First-principles data

a 2-atom Sn cluster on monolayer WS2, lowest form found, unreacted with the surface by rev-vdW-DF2 (remark: the same calculation in r2SCAN+rVV10 missed its lab check; the program warned about an electronic state) → E_b/n relative to isolated gas-phase atoms (positive = bound) 1.92 eV